Calculated properties

Crystal, Symmetry, Theory, Remark, Total magnetic moment per atom [μB/atom]
Zr4AsTe5, P3m1, r²SCAN+rVV10, the magnetic order is undecided, 0.0
RhHf3, "I-42m, #121", DFT-r2SCAN, -, 0.0
BiMg3Li4, "Im-3m, #229", r²SCAN+rVV10, -, 0.0
BaIn2, Imma, DFT-r2SCAN, -, 0.0